Calculated properties

reaction of adsorbed cyclo[C(C(C)(CH2))CH(O)CHC(C)CHCH] with adsorbed O to adsorbed cyclo[C(C(C)(CH2))CH(O)CC(C)CHCH] and OH on Ru(0001)
functional: rev-vdW-DF2
remark: this method missed its lab check
activation barrier from the separately adsorbed reactants: 2.19 eV